Computed values

Q: What does r²SCAN give for PdMgS (F-43m)?
A: The ρ is 5.14 g/cm3, the energy relative to the most stable decomposition products is 457 meV/atom, the atomization energy per atom is 3.58 eV per atom and the density of states at the Fermi level is 0.10 per eV per atom.

Task: estimate the r²SCAN+U result for CaCo2O4 (I41/a).
Answer: ΔEf -1.78 eV per atom